Calculated properties

- oxidative attack of H2O2 on the Si–Ge bond of the Si(OH)2F–GeH3 cluster model of SiGe in water, 3 further explicit waters, etchant at 1 mol/L, multistep oxidation: r2SCAN-D4/SMD//B3LYP-D4 (remark: this method missed its lab check; in ωB97M-V/SMD it lies below a neighboring minimum, so is no barrier from that side) activation free energy ΔG‡ from the isolated reactants to TS1 at 25 °C (H transfer with formation of the Si-O bond) 33.6 kJ mol⁻¹
- aqueous-phase oxidation of Ge(SiH3)(OH)2-SiH3 (a cluster representing SiGe) at the Ge-Si bond by the HO2⁻ ion, 2 further explicit waters, etchant at 1 mol/L, multistep oxidation: LC-ωPBE-D3(BJ)/SMD//B3LYP-D4 (remark: this method missed its lab check) Gibbs free energy of the first transition state (Si-O bond formation) relative to the separated reactants at 25 °C 30.8 kJ mol⁻¹, relative Gibbs free energy of Int1 (bond unbroken, 25 °C, separated reactants = 0) 19.5 kJ mol⁻¹, G(TS2) − G(separated reactants) for the Ge–Si bond-breaking step at 25 °C 51.3 kJ mol⁻¹, free energy of INT2 (bond broken, no replacement group bound) with respect to the isolated reactants at 25 °C 17.2 kJ mol⁻¹, Gibbs energy of the third transition state relative to the separated reactants (Ge-O forming and O-O breaking, 25 °C) 62.9 kJ mol⁻¹
- reaction of HF2⁻ with SiF3-C6H5 in water that breaks the Si-C bond (cluster model of an as-made or post-plasma low-k film), 3 further explicit waters, etchant at 1 mol/L, associative path: r2SCAN-D4/SMD//B3LYP-D4 (remark: this method missed its lab check; no saddle was found, so a constrained structure stands in for it) Gibbs free energy of the first transition state (Si-F bond formation) relative to the separated reactants at 25 °C 27.6 kJ mol⁻¹
- the aqueous cleavage of the Zr-O bond of Zr(OH)3-OZr(OH)3 (a cluster model of ZrO2) by H2SO4, 3 further explicit waters, etchant at 1 mol/L, its parts already together, a path on which the metal first binds the new group: r2SCAN-D4/SMD//B3LYP-D4 (remark: this method missed its lab check; includes the metal's uptake of water; the metal may hold too few waters; forms with a further bridge, which can be much lower, were left out) Gibbs free energy of the first transition state (Zr-O bond formation) relative to the separated reactants at 25 °C -98.8 kJ mol⁻¹, ΔG(IM2) relative to isolated reactants (bond unbroken, new metal-bound group other than H₂O, T = 25 °C) -143.9 kJ mol⁻¹, IM3 free energy (ΔG) measured from the separate reactants at 25 °C with a new group other than water attached to the metal before bond cleavage -116.6 kJ mol⁻¹
- wet-etch step in which water, with the help of NH3(aq), cleaves the B-O bond of BF2-OSi(OH)3 (model cluster for borosilicate glass), 3 further explicit waters, etchant at 1 mol/L, associative path: r2SCAN-D4/SMD//B3LYP-D4 (remark: this method missed its lab check; no saddle was found, so a constrained structure stands in for it; in ωB97M-V/SMD it lies below a neighboring minimum, so is no barrier from that side) free energy of TS1 with respect to the isolated reactants at 25 °C (B–O formation with 2 H transfers) -4.3 kJ mol⁻¹
- the aqueous oxidation of the Si-H bond of SiF3-H by H2O2 with NH3, 3 further explicit waters, etchant at 1 mol/L, its parts already together, multistep oxidation: PBE0-D3(BJ)/SMD//B3LYP-D4 (remark: this method missed its lab check; no saddle was found, so a constrained structure stands in for it) activation free energy ΔG‡ from the isolated reactants to TS1 at 25 °C (H transfer with formation of the Si-O bond) 34.4 kJ mol⁻¹
- breaking of the Sc-O bond in a cluster model of Sc2O3, Sc(OH)F(H2O)-OSc(OH)2(H2O), on reaction with HCl in the aqueous phase, 3 further explicit waters, etchant at 1 mol/L, its parts already together, a path on which the metal first binds the new group: PBE0-D3(BJ)/SMD//B3LYP-D4 (remark: this method missed its lab check; includes the metal's uptake of water; the metal may hold too few waters; forms with a further bridge, which can be much lower, were left out) Gibbs free energy of the first transition state (Sc-Cl bond formation) relative to the separated reactants at 25 °C -81.2 kJ mol⁻¹, Gibbs free energy change from the separated reactants to the bond-intact intermediate bearing a new non-water ligand on the metal center at 25 °C -113.7 kJ mol⁻¹, G(TS2) − G(separated reactants) for the Sc–O bond-breaking step at 25 °C -68.4 kJ mol⁻¹
- aqueous Si-N bond scission in Si(SiH3)2(NH2)-NHSiH3, a silicon-rich nitride cluster, by H3PO4, 3 further explicit waters, etchant at 1 mol/L, associative path: LC-ωPBE-D3(BJ)/SMD//B3LYP-D4 (remark: this method missed its lab check; no saddle was found, so a constrained structure stands in for it) Gibbs free energy of the first transition state (Si-O bond formation) relative to the separated reactants at 25 °C 15.2 kJ mol⁻¹, Gibbs free energy change from the isolated reactants to transition state 3 (silicon–nitrogen bond scission) at 25 °C -11.4 kJ mol⁻¹
- aqueous cleavage of the Ge-Si bond of GeH2-Si on an edge of a ten-atom cage cut from silicon and capped with H, as on a (100) face, with Si elsewhere (a cluster model of SiGe) by water, 3 further explicit waters, in pure water, direct path with no adduct: r2SCAN-D4/SMD//B3LYP-D4 (remark: this method missed its lab check; no saddle was found, so a constrained structure stands in for it) Gibbs free energy of the first transition state (Ge-O bond formation and Ge-Si bond cleavage) relative to the separated reactants at 25 °C 177.6 kJ mol⁻¹
- the aqueous cleavage of the Si-O bond of Si(GeH3)3-OH (a cluster model of SiGe) by acid hydrolysis with H3O⁺, 3 further explicit waters, etchant at 1 mol/L, associative path: ωB97M-V/SMD//B3LYP-D4 (remark: this method missed its lab check; in ωB97M-V/SMD it lies below a neighboring minimum, so is no barrier from that side; probably too high, as the hydronium must stay beside the bond) activation free energy ΔG‡ from the isolated reactants to TS1 at 25 °C (H transfer with formation of the Si-O bond) 58.6 kJ mol⁻¹, ΔG_TS2 (Si-O breaking + H transfer, T = 25 °C, relative to the free reactants) 59.6 kJ mol⁻¹
- the aqueous cleavage of the Si-C bond of SiF3-CH=CH2 (a cluster model of a low-k film, as made or after a plasma) by HF, 3 further explicit waters, etchant at 1 mol/L, associative path: DLPNO-CCSD(T)/CBS//B3LYP-D4 plus ωB97M-V/SMD solvation (remark: this method missed its lab check; in ωB97M-V/SMD it lies below a neighboring minimum, so is no barrier from that side) activation free energy ΔG‡ from the isolated reactants to TS1 at 25 °C (H transfer with formation of the Si-F bond) 39.1 kJ mol⁻¹
- the aqueous cleavage of the Si-O bond of Si(OH)3-OH by water, 4 further explicit waters, in pure water, associative path: LC-ωPBE-D3(BJ)/SMD//B3LYP-D4 (remark: this method missed its lab check; in ωB97M-V/SMD it lies below a neighboring minimum, so is no barrier from that side) activation free energy ΔG‡ from the isolated reactants to TS1 at 25 °C (H transfer with formation of the Si-O bond) 77.3 kJ mol⁻¹, Gibbs energy ΔG at 25 °C of transition state 2 (2 hydrogen transfers) referenced to infinitely separated reactants 85.4 kJ mol⁻¹
- H3PO4-mediated splitting of the Ge–O bond in the GeF3-OSi(OH)3 cluster model of germanium silicate in aqueous media, 3 further explicit waters, etchant at 1 mol/L, associative path: LC-ωPBE-D3(BJ)/SMD//B3LYP-D4 (remark: this method missed its lab check; no saddle was found, so a constrained structure stands in for it) Gibbs free energy of the first transition state (Ge-O bond formation) relative to the separated reactants at 25 °C 11.7 kJ mol⁻¹
- Si–Si backbond rupture by NH2O⁻ in an aqueous medium at a Si(100) site modeled as SiHF-Si on an edge of a Si10 cage with H termination, 3 further explicit waters, etchant at 1 mol/L, associative path: LC-ωPBE-D3(BJ)/SMD//B3LYP-D4 (remark: this method missed its lab check; no saddle was found, so a constrained structure stands in for it) Gibbs free energy of the first transition state (Si-O bond formation) relative to the separated reactants at 25 °C 22.8 kJ mol⁻¹
- aqueous-phase scission of the silicon–oxygen bond in SiH2(GeH3)-OH (a molecular model for SiGe) by the HF2⁻ ion, 3 further explicit waters, etchant at 1 mol/L, associative path: r2SCAN-D4/SMD//B3LYP-D4 (remark: this method missed its lab check; no saddle was found, so a constrained structure stands in for it) Gibbs free energy of the first transition state (Si-F bond formation) relative to the separated reactants at 25 °C 47.3 kJ mol⁻¹, Gibbs free energy change from the isolated reactants to transition state 3 (silicon–oxygen bond scission) at 25 °C 32.1 kJ mol⁻¹
- aqueous cleavage of the Si-C bond of SiF3-C≡CH (a cluster model of a low-k film, as made or after a plasma) by water, 3 further explicit waters, in pure water, associative path: DLPNO-CCSD(T)/CBS//B3LYP-D4 plus ωB97M-V/SMD solvation (remark: this method missed its lab check; no saddle was found, so a constrained structure stands in for it; in ωB97M-V/SMD it lies below a neighboring minimum, so is no barrier from that side) Gibbs free energy of the first transition state (Si-O bond formation) relative to the separated reactants at 25 °C 20.6 kJ mol⁻¹
- Si–O bond scission by the F⁻ ion in water for the SiH2(OSiH3)–OSiH3 cluster model of hydrogen silsesquioxane (HSQ), 3 further explicit waters, etchant at 1 mol/L, associative path: LC-ωPBE-D3(BJ)/SMD//B3LYP-D4 (remark: this method missed its lab check; no saddle was found, so a constrained structure stands in for it) Gibbs free energy of the first transition state (Si-F bond formation) relative to the separated reactants at 25 °C 53.5 kJ mol⁻¹, G(TS2) − G(separated reactants) for the Si–O bond-breaking step at 25 °C 74.5 kJ mol⁻¹
- splitting of the silicon model compound SiH(SiH3)F-SiH3 at the Si-Si bond by the OH⁻ anion in water, 3 further explicit waters, etchant at 1 mol/L, associative path: ωB97M-V/C-PCM//B3LYP-D4 (remark: this method missed its lab check) free energy of TS1 with respect to the isolated reactants at 25 °C (Si–O formation with 2 H transfers) 29.7 kJ mol⁻¹
- the aqueous oxidation of the Si-Si bond of Si(SiH3)2F-SiH3 (a cluster model of silicon) by ClO⁻, 3 further explicit waters, etchant at 1 mol/L, multistep oxidation: LC-ωPBE-D3(BJ)/SMD//B3LYP-D4 (remark: this method missed its lab check; no saddle was found, so a constrained structure stands in for it) Gibbs free energy of the first transition state (Si-O bond formation) relative to the separated reactants at 25 °C 39.0 kJ mol⁻¹
- splitting of the silicon model compound SiF3-SiH2SiH3 at the Si-Si bond by the HF2⁻ anion in water, 3 further explicit waters, etchant at 1 mol/L, associative path: ωB97M-V/C-PCM//B3LYP-D4 (remark: this method missed its lab check; no saddle was found, so a constrained structure stands in for it) Gibbs free energy of the first transition state (Si-F bond formation) relative to the separated reactants at 25 °C 32.3 kJ mol⁻¹
- oxidative attack of Br2 on the In–Sb bond of the In(OH)2(H2O)–SbH2 cluster model of InSb in water, 3 further explicit waters, etchant at 1 mol/L, multistep oxidation: PBE0-D3(BJ)/SMD//B3LYP-D4 (remark: this method missed its lab check; no saddle was found, so a constrained structure stands in for it; includes the metal's uptake of water; the metal may hold too few waters) Gibbs free energy of the 1st TS referenced to reactants at infinite separation, Sb–Br forming and Br–Br cleaving, T = 25 °C 9.9 kJ mol⁻¹
- the aqueous cleavage of the Si-Br bond of Si(SiH3)3-Br (a cluster model of silicon after a halogen's etch) by HF, 6 further explicit waters, etchant at 1 mol/L, associative path: PBE0-D3(BJ)/SMD//B3LYP-D4 (remark: this method missed its lab check; no saddle was found, so a constrained structure stands in for it) Gibbs free energy of the first transition state (Si-F bond formation) relative to the separated reactants at 25 °C 37.0 kJ mol⁻¹
- silicon cluster Si(SiH3)F2-H: Si-H cleavage by aqueous OH⁻ with N(CH3)4⁺, 3 further explicit waters, etchant at 1 mol/L, its parts already together, associative path: PBE0-D3(BJ)/SMD//B3LYP-D4 (remark: this method missed its lab check; no saddle was found, so a constrained structure stands in for it) activation free energy ΔG‡ from the isolated reactants to TS1 at 25 °C (H transfer with formation of the Si-O bond) 30.3 kJ mol⁻¹
- Si-H bond cleavage in Si(SiH3)3-H (Si cluster model) by aqueous HF, 6 further explicit waters, etchant at 1 mol/L, associative path: LC-ωPBE-D3(BJ)/SMD//B3LYP-D4 (remark: this method missed its lab check; in ωB97M-V/SMD it lies below a neighboring minimum, so is no barrier from that side) free energy of TS1 with respect to the isolated reactants at 25 °C (Si–F formation with 2 H transfers) 78.0 kJ mol⁻¹
- Zn-O bond cleavage in Zn(OH)(H2O)2-OZn(OH)(H2O)2 (a cluster model for In, Ga, Zn or Sn oxides such as IGZO or ITO) by H2PO4⁻ in aqueous solution, 3 further explicit waters, etchant at 1 mol/L, a path on which the metal first binds the new group: ωB97M-V/C-PCM//B3LYP-D4 (remark: this method missed its lab check; includes the metal's uptake of water; the metal may hold too few waters; forms with a further bridge, which can be much lower, were left out) Gibbs free energy of the first transition state (Zn-O bond formation) relative to the separated reactants at 25 °C -29.8 kJ mol⁻¹, ΔG(IM2) relative to isolated reactants (bond unbroken, new metal-bound group other than H₂O, T = 25 °C) -24.1 kJ mol⁻¹, Gibbs free energy change from the isolated reactants to transition state 3 (zinc–oxygen bond scission) at 25 °C -16.3 kJ mol⁻¹
- hydrolysis of the Si–H bond of the silicon cluster model SiH(SiH3)2-H in water, 6 further explicit waters, in pure water, associative path: PBE0-D3(BJ)/SMD//B3LYP-D4 (remark: this method missed its lab check; in ωB97M-V/SMD it lies below a neighboring minimum, so is no barrier from that side) free energy of TS1 with respect to the isolated reactants at 25 °C (Si–O formation with 2 H transfers) 93.8 kJ mol⁻¹
- aqueous cleavage of the Si-Si bond of SiH3-SiH3 (a cluster model of silicon) by F⁻, 1 further explicit water, etchant at 1 mol/L, associative path: DLPNO-CCSD(T)/CBS//B3LYP-D4 plus ωB97M-V/SMD solvation (remark: this method missed its lab check; in ωB97M-V/SMD it lies below a neighboring minimum, so is no barrier from that side; with so few waters the separated reactants lie too high, so the etchant seems too reactive) Gibbs free energy of the first transition state (Si-F bond formation) relative to the separated reactants at 25 °C 24.4 kJ mol⁻¹
- aqueous Al(OH)2(H2O)-NHAl(OH)2(H2O) + HF + H3O⁺ reaction (Al–N cleavage, AlN cluster model), 3 further explicit waters, etchant at 1 mol/L, its parts already together, a path on which the metal first binds the new group: DLPNO-CCSD(T)/CBS//B3LYP-D4 plus ωB97M-V/SMD solvation (remark: this method missed its lab check; includes the metal's uptake of water; the metal may hold too few waters; forms with a further bridge, which can be much lower, were left out) Gibbs free energy of the first transition state (Al-F bond formation) relative to the separated reactants at 25 °C -42.2 kJ mol⁻¹, G(product complex) − G(separated reactants) at 25 °C -152.0 kJ mol⁻¹
- aqueous cleavage of the Ge-Ge bond of GeH-Ge at a corner of a ten-atom cage cut from germanium and capped with H, as on a (111) face (a cluster model of germanium) by F⁻, 3 further explicit waters, etchant at 1 mol/L, direct path with no adduct: ωB97M-V/C-PCM//B3LYP-D4 (remark: this method missed its lab check; no saddle was found, so a constrained structure stands in for it) Gibbs free energy change from the isolated reactants to the first transition state, where the germanium–fluorine bond forms and the germanium–germanium bond breaks, at 25 °C 144.1 kJ mol⁻¹
- aqueous cleavage of the Al-O bond of [Al(OH)3-OSi(OH)3]⁻ (a cluster model of a silicate of Al) by H2O2 (keeping its O-O bond), 3 further explicit waters, etchant at 1 mol/L, a path on which the metal first binds the new group: r2SCAN-D4/SMD//B3LYP-D4 (remark: this method missed its lab check; includes the metal's uptake of water; the metal may hold too few waters; forms with a further bridge, which can be much lower, were left out) activation free energy ΔG‡ from the isolated reactants to TS1 at 25 °C (H transfer with formation of the Al-O bond) 36.4 kJ mol⁻¹
- reaction of SiF3-PH2 (a cluster model of phosphorus-doped silicon) with water in aqueous solution that cleaves the Si-P bond, 3 further explicit waters, in pure water, associative path: LC-ωPBE-D3(BJ)/SMD//B3LYP-D4 (remark: this method missed its lab check; no saddle was found, so a constrained structure stands in for it) Gibbs free energy of the first transition state (Si-O bond formation) relative to the separated reactants at 25 °C 26.6 kJ mol⁻¹, free energy ΔG at 25 °C of transition state 4 (formation of the Si-O bond) relative to the free reactants 0.9 kJ mol⁻¹